Computed values

1. MoF<sub>6</sub>(ads) on B-precovered Mo(110) with an B areal density of 23.2 × 10^14 cm⁻², 1.12 nm² surface supercell: rev-vdW-DF2 d<sub>max</sub>(Mo-F) within the adsorbate 1.87 Å